Compound & Case & Method & Remark & Result \\
\hline
a-SiO₂ (4.1 F/nm²) & etch step (*O)2SiF2 + HF(g) + HF(g) → (*O)SiF3 + *OH + HF(g) (HF breaking the Si-O back bond, with a second HF as the proton's relay; once the site has reacted with 1 HF), fourfold-coordinated Si, initially 1.56/1.57 Å from its F neighbors and 1.60/1.60 Å from its O neighbors, 1.60 Å bond dissociates, 1.45 nm² simulation cell & HSE06-D3(BJ)//r2SCAN+rVV10 with a CCSD(T) cluster correction & r2SCAN+rVV10 missed its lab check on barriers; a higher saddle may lie on the way; one patch of a glass that a learned potential made; one site of one small amorphous model; the surface is metastable, as it has a lower form & activation barrier relative to the adsorbed reactants 1.12 eV; transition state energy ETS referenced to the free reactants 0.43 eV; reverse barrier height measured from the adsorbed product state 1.37 eV \\
GaP & (Si_{Ga}–Si_{Ga}) defect complex, charge +1, spin 1/2, about C2v symmetry, nucleus: Si with 4 P at 2.28 to 2.31 Å, part of the defect and with the most spin, mean of 2 alike & HSE06 & - & local spin population from Voronoi analysis 0.169 electrons; s-orbital spin population in the atom's PAW sphere 0.036 electrons; PAW-sphere p spin population of the atom 0.035 electrons; atomic d spin population ρd (PAW sphere) 0.007 electrons \\
bare (10-10) face of AlN & surface Al atom (bonded to 3 N, and to Cl of the adsorbate; 0.1 Å below the adsorbate-free surface's top heavy atom) beside reacted SiHCl3 (split into Cl2HSi (on Al and N) and Cl (on Al)), areal coverage of 1.08 per square nanometer & r2SCAN+rVV10 & other products may be lower & smallest bonded Al–N distance 1.76 Å; longest Al–N bond 1.88 Å; surface–adsorbate Al–Cl bond length 2.30 Å \\
4H-SiC & Siᵢ defect, spin-1/2 defect in the +1 charge state, near-C1 symmetry, 4H host & r2SCAN on HSE06 geometries & this charge is never the stable one; probably depends on the cell's size; sensitive to the k-mesh & total spin population on the C atoms 0.26 electrons; total spin population on the Si atoms 0.74 electrons \\